Simulation summary

According to r2SCAN meta-GGA, Mg3In2Bi (P4/mmm) has an ω_p of 8.11 eV, an RMS Fermi velocity of 12.5 ×10⁵ m/s, a product of electrical resistivity ρ and carrier mean free path λ of 9.89 ×10⁻¹⁶ Ω m², a smallest principal plasma frequency of 6.65 eV, a ħω_p (max) of 8.75 eV and an electrical resistivity times electron mean free path (ρ·λ) for transport along the best axis of 8.93 ×10⁻¹⁶ Ω m².
According to r²SCAN shifted to the HSE06 gap, Al2O3 (alumina) (R3m) has a photon energy at which the direct absorption coefficient reaches 1 μm⁻¹ of 6.12 eV, a calculated absorption onset energy minus bandgap of 0.08 eV, a photon energy at which the direct absorption coefficient reaches 10 μm⁻¹ of 7.40 eV, an α at 589 nm (direct transitions only) of 0.00 per μm and a photovoltaic efficiency limit of a 0.5 μm film from direct optical transitions of 0.0 %.
According to r²SCAN+rVV10, RbSrAcCl6 (P-31c) has an atomic volume of 36 Å3/atom.
At the r2SCAN meta-GGA level, SrAu3Sc4O12 (Im-3) shows a perceptual lightness L* of 49, an a* coordinate in CIELAB color space of 0.00, a CIELAB b* of -8 and a chroma (C*_ab) of 8.